One NH3 molecule in As$_{2}$Se$_{3}$ in non-crystalline form was studied in rev-vdW-DF2 on r2SCAN+rVV10 geometries (remark: not checked against measurements; a learned potential made the glass; in some cells one of the path's saddles is unconfirmed, so the barrier may be too low, or a lower path may be missing, or counted from a lower form of the glass), where its 5-cell median of the bottleneck energy on the easiest diffusion path through the glass, relative to the most stable site equals 0.87 eV.

One triplet O2 molecule in Nb$_{2}$O$_{5}$ in non-crystalline form was studied in r2SCAN+rVV10 (remark: not checked against measurements; a learned potential made the glass; the search can miss sites where the gas takes an electron or reacts; in some cells what the saddle joins is unconfirmed, or the top is approximate, as no saddle converged, or a lower path may be missing, or counted from a lower form of the glass), where its 5-cell median of the bottleneck energy on the easiest diffusion path through the glass, relative to the most stable site equals 1.75 eV and its zero-point-corrected migration barrier (maximum along the most favorable pathway through the glass, referenced to the deepest site, median of 5 simulation cells) equals 1.78 eV.

Within PBE0-D3(BJ) on r2SCAN+rVV10 geometries, one Kr atom in InGaZnO$_{4}$ in non-crystalline form (at one cell's bottleneck, in a ring of 3 Ga, 2 In, 1 Zn and 6 O atoms, centred 0.95 Å from the nearest atom of the undisturbed glass, closest contact Kr to Zn 2.45 Å) (remark: not checked against measurements; a learned potential made the glass; bonds of the glass change; one of the path's saddles is unconfirmed, so the barrier may be too low; a lower path may be missing; the energy may include a settling of the glass) is found to have a diffusion barrier (highest point on the lowest-barrier path through the glass, relative to the lowest-energy site) of 2.54 eV.

Within r2SCAN+rVV10, one N2 molecule in Y$_{2}$O$_{3}$ in non-crystalline form (at one cell's bottleneck, in a ring of 4 Y and 4 O atoms, centred 1.33 Å from the nearest atom of the undisturbed glass, closest contact N to O 2.00 Å) (remark: not checked against measurements; a learned potential made the glass; bonds of the glass change; the gas is partly an ion, which semilocal DFT favours; a lower path may be missing; counted from a lower form of the glass) is found to have a diffusion barrier (highest point on the lowest-barrier path through the glass, relative to the lowest-energy site) of 3.32 eV.

One Xe atom in TiSi$_{2}$O$_{6}$ in non-crystalline form (at one cell's bottleneck, in a ring of 4 Ti, 4 Si and 8 O atoms, centred 1.49 Å from the nearest atom of the undisturbed glass, closest contact Xe to O 2.76 Å) was studied in r2SCAN on r2SCAN+rVV10 geometries (remark: not checked against measurements; a learned potential made the glass; bonds of the glass change; counted from a lower form of the glass), where its diffusion barrier (highest point on the lowest-barrier path through the glass, relative to the lowest-energy site) equals 2.44 eV.